Calculated properties

## Ta-doped Cu Σ5 (310)[001] symmetric tilt grain boundary (fcc), solute concentration at the boundary of 1 atom/0.81 nm²
r²SCAN results
remark: this method missed its lab check
minimum segregation energy over all sites, relative to a substitutional site in bulk Cu (negative if bound): -1.10 eV